First-principles data

[HSEsol] Mg8Zn3GaSe12 [Cm]: ΔEf = -1.16 eV per atom
[r2SCAN+U+rVV10] Mn2O2(TeO3) [P-1]: ΔEf = -1.65 eV per atom
[r2SCAN+rVV10] Ac3BiS3 (actinium bismuth sulfide) [R3c]: ΔEf = -2.13 eV per atom
[r2SCAN+rVV10] Si9C9F [P-3m1]: ΔEf = -0.49 eV per atom
[r2SCAN+U] BeCo3Al8O16 (beryllium cobalt aluminum oxide) [P63mc]: ΔEf = -2.95 eV per atom
[r2SCAN+U] orthorhombic WO2 [Pnma]: ΔEf = -1.92 eV per atom; vs expt.: WO2 (monoclinic, P21/c): formation enthalpy -589.5 kJ/mol (298 K)
[r²SCAN] Li5AlTe4 (lithium aluminum telluride) [P21/m]: ΔEf = -1.04 eV per atom
[r²SCAN] Hf5Ta2C6O2 [R-3m]: ΔEf = -1.48 eV per atom
[r²SCAN] MnB4 [Pnnm]: ΔEf = -0.23 eV per atom
[r²SCAN] AlB12C6N10 [Amm2]: ΔEf = -0.90 eV per atom
[HSEsol] chalcopyrite MgSiSb2: ΔEf = -0.10 eV per atom
[r²SCAN] ScTaMnCo3 intermetallic [R3m]: ΔEf = -0.16 eV per atom
[r²SCAN] Ba2C3 (barium carbide) [C2/m]: ΔEf = -0.14 eV per atom
[r²SCAN] Ti2TaGe2C2 [R-3m]: ΔEf = -0.65 eV per atom
[r²SCAN] Ag7CrO12 (silver chromium oxide) [F-43m]: ΔEf = -0.42 eV per atom
[r2SCAN+U] Y7Cu16WO32 (yttrium copper tungsten oxide) [P1]: ΔEf = -1.88 eV per atom
[r²SCAN] V11O17 (vanadium oxide) [R-3m]: ΔEf = -2.56 eV per atom
[rev-vdW-DF2] AlAsS3 [Cmc21]: ΔEf = -0.61 eV per atom
[r²SCAN] Mg6Zn5Ga2Sb2O18F2 [I-4]: ΔEf = -2.27 eV per atom
[r2SCAN+U] BaLa15Ni8O32 (barium lanthanum nickel oxide) [P1]: ΔEf = -2.99 eV per atom
[HSE06+D3] LiMg2Cd2AlTe6 [C222]: ΔEf = -0.74 eV per atom
[r²SCAN] V2TeO7 [P212121]: ΔEf = -2.04 eV per atom
[HSE06] Ba4Pd2HfO8 (barium palladium hafnium oxide) [I-4m2]: ΔEf = -2.40 eV per atom
[r²SCAN] Hf2SiN4 [Fd-3m]: ΔEf = -1.42 eV per atom